Simulation summary

palladium silicide (Pd₄Si) (P4/nmm); hybrid DFT (HSE06); density of electronic states g(E) within roughly 0.2 eV on either side of the Fermi level: 0.251 states/eV per atom
iron cobalt copper boride (Fe₂CoCuB₄) (Imm2), -1.6% uniaxial strain parallel to [100]; DFT (r2SCAN); density of electronic states g(E) within roughly 0.2 eV on either side of the Fermi level: 0.420 states/eV per atom; electron spin polarization in an energy window around E_F: -23.25 %; highest spin moment of any atom: 1.226 μ_B
intermetallic Co₂PtPdNi₄ (Pmm2); optB88-vdW+SOC; density of electronic states g(E) within roughly 0.2 eV on either side of the Fermi level: 1.509 states/eV per atom; highest spin moment of any atom: 1.759 μ_B; maximum absolute local orbital moment: 0.105 μ_B
NiGaGe₂O₆ (R3); TM; density of electronic states g(E) within roughly 0.2 eV on either side of the Fermi level: 0.252 states/eV per atom; electron spin polarization in an energy window around E_F: -24.09 %; highest spin moment of any atom: 1.567 μ_B
tin titanium selenide (SnTi₂Se₆) (C2/m); rev-vdW-DF2; density of electronic states g(E) within roughly 0.2 eV on either side of the Fermi level: 0.344 states/eV per atom
epsilon-Ni₃N, +0.5% uniaxial strain parallel to [11̄00]; r2SCAN+rVV10; density of electronic states g(E) within roughly 0.2 eV on either side of the Fermi level: 0.570 states/eV per atom
titanium molybdenum germanide (TiMo₄Ge₃) (I4/mmm); hybrid DFT (HSE06); density of electronic states g(E) within roughly 0.2 eV on either side of the Fermi level: 0.508 states/eV per atom; shear modulus (VRH average): 76.11 GPa; aggregate Young's modulus Y (VRH): 201.8 GPa; C11: 342.7 GPa; C12: 70.33 GPa; C13: 151.2 GPa
intermetallic In₄Bi (P3̄m1); DFT (LDA); density of electronic states g(E) within roughly 0.2 eV on either side of the Fermi level: 0.394 states/eV per atom
niobium carbide (NbC) (P6̄m2), +1.6% strain along the [0001] axis, no transverse cell relaxation; PBEsol+SOC; density of electronic states g(E) within roughly 0.2 eV on either side of the Fermi level: 0.855 states/eV per atom; mean Fermi velocity ⟨v_F⟩: 3.536 10⁵ m/s
NbRh4Al5 (P4/mmm); BLYP; density of electronic states g(E) within roughly 0.2 eV on either side of the Fermi level: 0.325 states/eV per atom
tantalum gallium silicide (Ta₂GaSi) (P6₃/mmc); optB88-vdW; density of electronic states g(E) within roughly 0.2 eV on either side of the Fermi level: 0.578 states/eV per atom
hafnium zirconium gallium antimonide (HfZr₅GaSb₂) (Amm2), -3% equibiaxial strain in (001), other strain components zero; vdW-DF3-opt1; density of electronic states g(E) within roughly 0.2 eV on either side of the Fermi level: 0.331 states/eV per atom